r²SCAN run on Zn3Mg2S2Te3 (space group R3m) (remark: without LO-TO splitting) finished: maximum zone-center phonon frequency (no LO-TO splitting) = 334 cm^-1
MS0 run on anti-rutile dititanium nitride finished: calculated VBM–CBM gap = 0.00 eV